In2NiPd (#225) by r2SCAN -> unit cell dimension a 6.398 Å, mass per unit volume 10.01 g cm⁻³, mean NN distance 2.771 Å
PbSrP (#129), under 1.5 GPa pressure by r2SCAN -> unit cell dimension a 4.389 Å, cell length c 9.087 Å, mass per unit volume 6.181 g cm⁻³, mean NN distance 2.696 Å, smallest first-neighbour distance of lead 2.535 Å, first-shell Pb bond distance (max.) 2.535 Å